Calculations on the aqueous oxidation of the Si-Si bond of SiH2F-SiH3 (a cluster model of silicon) by peracetic acid with HF (3 further explicit waters, etchant at 1 mol/L, its parts already together, multistep oxidation) with LC-ωPBE-D3(BJ)/SMD//B3LYP-D4 (remark: this method missed its lab check) yield a complexation free energy at 25 °C (reactant complex minus separated reactants) of 16.4 kJ mol⁻¹, a relative Gibbs energy of the intermediate adduct (25 °C, separated reactants taken as zero) of 35.4 kJ mol⁻¹, a G_rel of TS2 (Si–O formation, Si–Si and O–O scission, 3 × H transfer, 25 °C, zero at isolated reactants) of 93.1 kJ mol⁻¹ and a ΔGPC relative to isolated reactants (T = 25 °C) of -510.1 kJ mol⁻¹.

With G0W0@ωB97X-D3(BJ)//ωB97X-D3(BJ), we obtain for gaseous pyridazine a negative of the energy of occupied level 1 relative to vacuum, counted from the highest, degenerate levels grouped of 9.4 eV, a negative of the energy of occupied level 2 relative to vacuum, counted from the highest, degenerate levels grouped of 10.7 eV, a negative of the energy of occupied level 3 relative to vacuum, counted from the highest, degenerate levels grouped of 11.1 eV, a negative of the energy of occupied level 4 relative to vacuum, counted from the highest, degenerate levels grouped of 11.6 eV, a negative of the energy of occupied level 5 relative to vacuum, counted from the highest, degenerate levels grouped of 14.6 eV and a negative of the energy of occupied level 6 relative to vacuum, counted from the highest, degenerate levels grouped of 14.6 eV.

Calculations on the surface step SiH4* + F* → SiH3* + HF* on Si-terminated C54-TiSi2(111) with 15.4 F per nm² already adsorbed (1.36 nm² cell) with r2SCAN+rVV10//rev-vdW-DF2 (remark: the same calculation in rev-vdW-DF2 missed its lab check on clean surfaces' barriers; the surface itself rearranges; the layer rearranges into a lower form than its reference; the layer has a lower arrangement that the search missed; may include a further rebuilding of the surface; the products may have a lower form, or attract; a lower path may have been missed; the top lies below the separated reactants or products) yield an activation energy of the reverse reaction from the separately adsorbed products of -0.26 eV.

Calculations on interfacial Cr in the Ir(111)/SiO2(0001) coincidence interface (crystalline SiO2, α-quartz structure, O-terminated) (one solute atom per 0.83 nm², matched at 13:4 surface cells, rotated by 13.9°, SiO2 strained by -0.4% and -0.4%) with r2SCAN (remark: this method missed its lab check; an idealized interface, with no sites tried inside the SiO2; the partner has distorted; the fracture surfaces are metastable; the bare oxygen-rich face may have a lower form) yield a Δ(2γ_int) per solute atom in the Rice-Wang model, solute on the Ir fracture surface (negative = embrittling) of 1.52 eV and a change in work of separation per unit area (solute on the Ir fracture surface) of 0.29 J m-2.

With DD-r2SCAN, we obtain for interstitial H next to interstitial O in monoclinic HfO2 (P21/c) (net spin 0 μB at charge +1 and 1 μB at charge 0, in a metastable form at charge 0) (remark: a lower electronic state was found; one charge is never the lowest (negative U); from an extrapolated curve; such values missed their lab check) an E(q = 0, Req of q = +1) − E(q = 0, Req of q = 0) of 4.04 eV and a mean number of phonons emitted (Huang–Rhys factor) on relaxing in charge state 0 from the charge +1 geometry of 120.

With HSE06, we obtain for the F-Zr pair (FO–ZrY) in cubic yttrium(III) oxide (charge -1, spin 1/2, on the Y site with 6 O at a mean 2.28 Å, about C1 symmetry, nucleus: O with 4 Y at 2.22 to 2.30 Å, 4.07 Å from the atom with the most spin) a Fermi contact hyperfine coupling a_iso of ¹⁷O of -17.2 MHz, a ¹⁷O anisotropic HFCC A_aniso (A∥ = A_iso + 2A_aniso) of -3.75 MHz, a ¹⁷O CQ of 0.91 MHz, an EFG asymmetry parameter η of 0.81, a N↑ − N↓ in the atom's Voronoi cell of 0.070 electrons and an integrated s spin density inside the atomic PAW sphere of 0.002 electrons.

Calculations on the elementary step Al(CH3)Cl2* + * → Al(CH3)Cl* + Cl* on NiAl(100) with Al termination with r2SCAN+rVV10//rev-vdW-DF2 (remark: this method puts whole depositions too far uphill) yield an energy change of the surface reaction, each species adsorbed on its own of 0.05 eV.

With r2SCAN, we obtain for an ordered substitutional alloy with Sn occupying 1/16 of the Ge sites in Ge (germanium) (Fd-3m) (neutral Ge15Sn cell of symmetry R3m) a lattice constant a_avg expressed for the parent unit cell of 5.742 Å.